DFT results

1. gas-phase reaction Sc(MeCp)3 → Sc(cyclo[C(CH2)CHCHCHCH])(MeCp) + MeCpH, MeCpH: 1-methylcyclopentadiene: rev-vdW-DF2//PBE0-D3(BJ) (remark: not checked against measurements) molar reaction enthalpy at 298 K 181.4 kJ mol⁻¹
2. H3PO4-promoted Si–N bond cleavage by H2O in aqueous solution at a SiF-NH corner of the silicon nitride model cage Si4(NH)6 (H on the other corners), 1 M etchant, 3 more waters treated explicitly, associative channel, distinct from the lowest-lying path found: ωB97M-V/SMD//B3LYP-D4 (remark: this method missed its lab check; ωB97M-V's Si-N barriers are far below those from measured etch rates) Δ‡G at 25 °C (greatest increase from the reactants or any preceding local minimum) 23.0 kJ mol⁻¹